r²SCAN gives an O atom (bonded to 1 In and 2 Zn; 3.47 Å from the defect) at an O vacancy holding two H (charge 0; as two H on metals; the missing O was bonded to 2 In, 1 Ga and 1 Zn; nearest metals In at 2.0 Å, Ga at 2.3 Å, In at 2.5 Å, Zn at 2.5 Å and Zn at 3.4 Å) in reduced-density amorphous InGaZnO4 (ρ = 4.75 g cm⁻³) (remark: such values missed their lab check; a learned potential made the glass) a C_Q (e²qQ/h) of ¹⁷O of 6.02 MHz and an electric-field-gradient (EFG) asymmetry η of 0.34.